Calculated properties

Within DFT-r2SCAN, ordered Hf0.75Ti0.25Fe (#123) is found to have a N(E_F) with SOC of 0.23 per eV per atom and a cohesive energy including spin-orbit coupling of 5.28 eV/atom.